DFT results

titanium copper phosphide (Ti27CuP16) (space group Cm) by r²SCAN -> energy of formation -1.20 eV per atom
Li4RhAgSn2 intermetallic (space group P-4m2) by r²SCAN -> energy of formation -0.43 eV per atom
yttrium nickel boride (YNi2B) (space group P6_222) by r²SCAN -> energy of formation -0.50 eV per atom
Ba4CuZn intermetallic (space group P4/mmm) by r2SCAN+rVV10 -> energy of formation -0.04 eV per atom